Calculated properties

WMoSeS2Te, ultrathin sheet; HSE06@PBE; computed band gap: 2.02 eV